Simulation summary

Compound	Symmetry	System	Functional	Result
As4Ca3Zn4	Immm, no. 71	under an applied pressure of 5 GPa	PBEsol	maximum distance from As to its first-shell neighbors 2.946 Å; relative volume variation -6.568 %
AlAsBiGa	Pmm2, no. 25	+2% uniaxial deformation along [001]	PBE	maximum distance from As to its first-shell neighbors 2.568 Å; mean lateral strain ε_lat -0.594 %
As3IZn2	C2/c, no. 15	+1.5% uniaxial deformation along [010]	PBE	maximum distance from As to its first-shell neighbors 2.559 Å; mean lateral strain ε_lat -0.399 %
AlGaPAs	Pmc21	at 1.5 GPa	PBEsol	maximum distance from As to its first-shell neighbors 2.438 Å; relative volume variation -1.826 %